* the fourth transition state in the aqueous cleavage of the Si-O bond of Si(OH)2F-OH by water, 3 further explicit waters, in pure water, associative path; at this point: Si-O breaks: ωB97M-V/SMD//B3LYP-D4 bond order (Wiberg) of the Si–O linkage to the departing fragment 0.21, IAO partial charge of the central Si 1.95 e, IAO charge on the leaving O -0.76 e
* first activated complex in the rupture of the Si–O linkage of Si(GeH<sub>3</sub>)<sub>3</sub>-OH (cluster representing SiGe) by H2O with the participation of H<sub>3</sub>PO<sub>4</sub> in the aqueous phase, 3 further explicit waters, etchant at 1 mol/L, associative path; at this point: Si-O forms and 2 H transfers: ωB97M-V/SMD//B3LYP-D4 bond order (Wiberg) of the Si–O linkage to the departing fragment 0.53, IAO partial charge of the central Si 0.52 e, IAO charge on the leaving O -0.73 e, Wiberg index for the partially formed Si-O bond 0.14
* first intermediate in the aqueous cleavage of the Si-O bond of Si(CF3)(OH)2-OSiH3 (a cluster model of a low-k film or a silane's monolayer) by water, 3 further explicit waters, in pure water, associative path; at this point: adduct: ωB97M-V/SMD//B3LYP-D4 bond order (Wiberg) of the Si–O linkage to the departing fragment 0.66, IAO partial charge of the central Si 1.75 e, IAO charge on the leaving O -1.03 e
* the first transition state in the aqueous cleavage of the Si-O bond of Si(NH2)2(OH)-OSiH3 (a cluster model of silicon oxynitride) by F⁻ with NH4⁺, 3 further explicit waters, etchant at 1 mol/L, its parts already together, associative path; at this point: Si-O forms and H transfer: ωB97M-V/SMD//B3LYP-D4 bond order (Wiberg) of the Si–O linkage to the departing fragment 0.74, IAO partial charge of the central Si 1.86 e, IAO charge on the leaving O -1.01 e, Wiberg index for the partially formed Si-O bond 0.06
* third transition state in the aqueous cleavage of the Si-O bond of Si(OH)F2-OH by water, 3 further explicit waters, in pure water, associative path; at this point: H transfer: ωB97M-V/SMD//B3LYP-D4 bond order (Wiberg) of the Si–O linkage to the departing fragment 0.49, IAO partial charge of the central Si 1.98 e, IAO charge on the leaving O -0.79 e
* intermediate in the aqueous cleavage of the Si-O bond of Si(OH)-O at a corner of the cage Si4O6, whose other corners bear H (a cluster model of SiO2) by water (helped by H3PO4), 3 further explicit waters, etchant at 1 mol/L, associative path; at this point: adduct: ωB97M-V/SMD//B3LYP-D4 bond order (Wiberg) of the Si–O linkage to the departing fragment 0.61, IAO partial charge of the central Si 1.87 e, IAO charge on the leaving O -1.00 e
* second transition state in the aqueous cleavage of the Si-O bond of SiF3-OTi(OH)3 (a cluster model of a silicate of Ti) by HF, 3 further explicit waters, etchant at 1 mol/L, associative path; at this point: 2 H transfers: ωB97M-V/SMD//B3LYP-D4 bond order (Wiberg) of the Si–O linkage to the departing fragment 0.72, IAO partial charge of the central Si 2.04 e, IAO charge on the leaving O -0.94 e
* the first transition state in the aqueous cleavage of the Si-O bond of SiF3-OSi(OH)3 (a cluster model of SiO2) by water, 6 further explicit waters, in pure water, associative path; at this point: Si-O forms: ωB97M-V/SMD//B3LYP-D4 bond order (Wiberg) of the Si–O linkage to the departing fragment 0.76, IAO partial charge of the central Si 2.08 e, IAO charge on the leaving O -1.02 e, Wiberg index for the partially formed Si-O bond 0.22
* intermediate in the aqueous cleavage of the Si-O bond of Si(CH3)(OH)2-OSi(OH)3 (a cluster model of a low-k organosilicate) by HO2⁻ (keeping its O-O bond), 3 further explicit waters, etchant at 1 mol/L, associative path; at this point: adduct: ωB97M-V/SMD//B3LYP-D4 bond order (Wiberg) of the Si–O linkage to the departing fragment 0.66, IAO partial charge of the central Si 1.78 e, IAO charge on the leaving O -1.02 e
* first transition state in the aqueous cleavage of the Si-O bond of Si(CH3)(OH)2-OSi(OH)3 (a cluster model of a low-k organosilicate) by OH⁻ with N(CH3)4⁺, 3 further explicit waters, etchant at 1 mol/L, its parts already together, associative path; at this point: Si-O forms: ωB97M-V/SMD//B3LYP-D4 bond order (Wiberg) of the Si–O linkage to the departing fragment 0.70, IAO partial charge of the central Si 1.80 e, IAO charge on the leaving O -1.02 e, Wiberg index for the partially formed Si-O bond 0.22
* second transition state in the aqueous cleavage of the Si-O bond of SiH(CH3)2-OSiH3 (a cluster model of a silylated oxide or low-k film) by HF, 3 further explicit waters, etchant at 1 mol/L, associative path; at this point: Si-O breaks and 2 H transfers: ωB97M-V/SMD//B3LYP-D4 bond order (Wiberg) of the Si–O linkage to the departing fragment 0.31, IAO partial charge of the central Si 1.41 e, IAO charge on the leaving O -0.99 e
* second transition state in the aqueous cleavage of the Si-O bond of Si(OH)3-OSi(CH3)3 (a cluster model of a silylated oxide or low-k film) by acid hydrolysis with H3O⁺, 3 further explicit waters, etchant at 1 mol/L, associative path; at this point: Si-O breaks and H transfer: ωB97M-V/SMD//B3LYP-D4 bond order (Wiberg) of the Si–O linkage to the departing fragment 0.29, IAO partial charge of the central Si 1.90 e, IAO charge on the leaving O -0.83 e
* fourth transition state for breaking the Si-O bond of Si(OH)F<sub>2</sub>-OSiH<sub>3</sub> by water in aqueous solution, with Si(OH)F<sub>2</sub>-OSiH<sub>3</sub> as a cluster model of SiO<sub>2</sub>, 1 further explicit water, in pure water, associative path; at this point: Si-O breaks: ωB97M-V/SMD//B3LYP-D4 bond order (Wiberg) of the Si–O linkage to the departing fragment 0.20, IAO partial charge of the central Si 2.02 e, IAO charge on the leaving O -0.88 e
* second transition state for HF-assisted hydrolysis of the Si–O bond in the SiO<sub>2</sub> cluster model Si(OSiH<sub>3</sub>)<sub>3</sub>-OH in aqueous solution, 3 further explicit waters, etchant at 1 mol/L, associative path; at this point: Si-O breaks: ωB97M-V/SMD//B3LYP-D4 bond order (Wiberg) of the Si–O linkage to the departing fragment 0.24, IAO partial charge of the central Si 1.89 e, IAO charge on the leaving O -0.72 e
* second saddle point on the path by which water cleaves the Si–O bond of the SiO<sub>2</sub> model compound SiF<sub>3</sub>-OSiH<sub>3</sub> in aqueous solution, no further explicit waters, etchant at 1 mol/L, associative path; at this point: H transfer: ωB97M-V/SMD//B3LYP-D4 bond order (Wiberg) of the Si–O linkage to the departing fragment 0.46, IAO partial charge of the central Si 2.07 e, IAO charge on the leaving O -0.95 e
* third transition structure of water cleaving the Si-O bond of Si(OSiH<sub>3</sub>)<sub>2</sub>(OH)-OH (SiO<sub>2</sub> cluster model) in aqueous solution, 3 further explicit waters, in pure water, associative path; at this point: H transfer: ωB97M-V/SMD//B3LYP-D4 bond order (Wiberg) of the Si–O linkage to the departing fragment 0.55, IAO partial charge of the central Si 1.87 e, IAO charge on the leaving O -0.76 e
* second transition state in Si-O bond breaking of Si(OSiH<sub>3</sub>)(OH)<sub>2</sub>-OSiH<sub>3</sub> (a SiO<sub>2</sub> cluster) by H<sub>3</sub>O⁺-driven acid hydrolysis in water, no further explicit waters, etchant at 1 mol/L, associative path; at this point: Si-O breaks: ωB97M-V/SMD//B3LYP-D4 bond order (Wiberg) of the Si–O linkage to the departing fragment 0.17, IAO partial charge of the central Si 1.95 e, IAO charge on the leaving O -0.85 e
* Si(CH<sub>3</sub>)F<sub>2</sub>-OSiH<sub>3</sub> cluster (model of a low-k organosilicate) at the second transition state of aqueous Si-O cleavage by HF<sub>2</sub>⁻, 3 further explicit waters, etchant at 1 mol/L, associative path; at this point: H transfer: ωB97M-V/SMD//B3LYP-D4 (remark: the vibrations don't confirm a saddle) bond order (Wiberg) of the Si–O linkage to the departing fragment 0.42, IAO partial charge of the central Si 1.93 e, IAO charge on the leaving O -0.92 e
* second transition state in the aqueous cleavage of the Si-O bond of Si(OSiH3)3-OH (a cluster model of SiO2) by water (helped by F⁻), 3 further explicit waters, etchant at 1 mol/L, associative path; at this point: 2 H transfers: ωB97M-V/SMD//B3LYP-D4 bond order (Wiberg) of the Si–O linkage to the departing fragment 0.50, IAO partial charge of the central Si 1.86 e, IAO charge on the leaving O -0.82 e
* first transition state of Si-O bond breaking in the aqueous etching of SiO<sub>2</sub> by HF (modeled with the SiF<sub>3</sub>-OSiH<sub>3</sub> cluster), no further explicit waters, etchant at 1 mol/L, associative path; at this point: Si-F forms and H transfer: ωB97M-V/SMD//B3LYP-D4 bond order (Wiberg) of the Si–O linkage to the departing fragment 0.60, IAO partial charge of the central Si 2.11 e, IAO charge on the leaving O -0.91 e, Wiberg index for the partially formed Si-F bond 0.30
* the second transition state in the aqueous cleavage of the Si-O bond of SiF3-OSiH3 (a cluster model of SiO2) by water (helped by acetic acid), 3 further explicit waters, etchant at 1 mol/L, associative path; at this point: Si-O forms: ωB97M-V/SMD//B3LYP-D4 bond order (Wiberg) of the Si–O linkage to the departing fragment 0.69, IAO partial charge of the central Si 2.01 e, IAO charge on the leaving O -1.03 e, Wiberg index for the partially formed Si-O bond 0.06
* the third transition state in the aqueous cleavage of the Si-O bond of Si(OH)3-OH by water, 6 further explicit waters, in pure water, associative path; at this point: Si-O breaks: ωB97M-V/SMD//B3LYP-D4 bond order (Wiberg) of the Si–O linkage to the departing fragment 0.27, IAO partial charge of the central Si 1.89 e, IAO charge on the leaving O -0.74 e
* fifth intermediate in the aqueous cleavage of the Si-O bond of Si(NH2)3-OSiH3 (a cluster model of silicon oxynitride) by H2PO4⁻, 3 further explicit waters, etchant at 1 mol/L, associative path; at this point: adduct: ωB97M-V/SMD//B3LYP-D4 bond order (Wiberg) of the Si–O linkage to the departing fragment 0.56, IAO partial charge of the central Si 1.75 e, IAO charge on the leaving O -1.04 e
* the third transition state in the aqueous cleavage of the Si-O bond of Si(NH2)3-OSiH3 (a cluster model of silicon oxynitride) by H2PO4⁻, 3 further explicit waters, etchant at 1 mol/L, associative path; at this point: H transfer: ωB97M-V/SMD//B3LYP-D4 bond order (Wiberg) of the Si–O linkage to the departing fragment 0.72, IAO partial charge of the central Si 1.82 e, IAO charge on the leaving O -1.01 e
* SiF<sub>3</sub>-OSi(OH)<sub>3</sub> + H<sub>2</sub>O<sub>2</sub> (aq), TS3 of Si-O cleavage, SiO<sub>2</sub> cluster model, O-O bond of H<sub>2</sub>O<sub>2</sub> preserved, 3 further explicit waters, etchant at 1 mol/L, associative path; at this point: H transfer: ωB97M-V/SMD//B3LYP-D4 bond order (Wiberg) of the Si–O linkage to the departing fragment 0.42, IAO partial charge of the central Si 1.95 e, IAO charge on the leaving O -0.92 e
* intermediate in the aqueous cleavage of the Si-O bond of Si(OH)3-OH by water, 2 further explicit waters, in pure water, associative path; at this point: adduct: ωB97M-V/SMD//B3LYP-D4 bond order (Wiberg) of the Si–O linkage to the departing fragment 0.58, IAO partial charge of the central Si 1.88 e, IAO charge on the leaving O -0.83 e
* intermediate in the aqueous cleavage of the Si-O bond of Si(OSiH3)(CH3)2-OSiH3 (a cluster model of a low-k organosilicate) by HF with H3PO4, 3 further explicit waters, etchant at 1 mol/L, its parts already together, associative path; at this point: adduct: ωB97M-V/SMD//B3LYP-D4 bond order (Wiberg) of the Si–O linkage to the departing fragment 0.46, IAO partial charge of the central Si 1.66 e, IAO charge on the leaving O -0.98 e, Wiberg bond order (WBO) of the new silicon–fluorine bond 0.39
* intermediate in the aqueous cleavage of the Si-O bond of Si(OSiH3)3-OH (a cluster model of SiO2) by F⁻ with NH4⁺, 3 further explicit waters, etchant at 1 mol/L, its parts already together, associative path; at this point: adduct: ωB97M-V/SMD//B3LYP-D4 bond order (Wiberg) of the Si–O linkage to the departing fragment 0.69, IAO partial charge of the central Si 1.89 e, IAO charge on the leaving O -0.87 e, Wiberg bond order (WBO) of the new silicon–fluorine bond 0.48
* second intermediate in the aqueous cleavage of the Si-O bond of SiF3-OZr(OH)3 (a cluster model of a silicate of Zr) by water, 3 further explicit waters, in pure water, associative path; at this point: adduct: ωB97M-V/SMD//B3LYP-D4 bond order (Wiberg) of the Si–O linkage to the departing fragment 0.63, IAO partial charge of the central Si 2.01 e, IAO charge on the leaving O -0.84 e
* second transition state in the aqueous cleavage of the Si-O bond of Si(NH2)2(OH)-OSiH3 (a cluster model of silicon oxynitride) by H3PO4 with H3O⁺, 3 further explicit waters, etchant at 1 mol/L, its parts already together, associative path; at this point: H transfer: ωB97M-V/SMD//B3LYP-D4 bond order (Wiberg) of the Si–O linkage to the departing fragment 0.70, IAO partial charge of the central Si 1.82 e, IAO charge on the leaving O -1.01 e
* second transition state in the aqueous cleavage of the Si-O bond of Si(NH2)(OH)2-OSiH3 (a cluster model of silicon oxynitride) by water (helped by NH3), 3 further explicit waters, etchant at 1 mol/L, associative path; at this point: Si-O breaks: ωB97M-V/SMD//B3LYP-D4 bond order (Wiberg) of the Si–O linkage to the departing fragment 0.19, IAO partial charge of the central Si 1.83 e, IAO charge on the leaving O -1.02 e
* second saddle point along the reaction path for Si–O bond rupture by H<sub>3</sub>PO<sub>4</sub> in water-solvated Si(OH)<sub>3</sub>-OSiH<sub>3</sub> (cluster model for SiO<sub>2</sub>), 1 further explicit water, etchant at 1 mol/L, associative path; at this point: H transfer: ωB97M-V/SMD//B3LYP-D4 bond order (Wiberg) of the Si–O linkage to the departing fragment 0.46, IAO partial charge of the central Si 1.87 e, IAO charge on the leaving O -0.93 e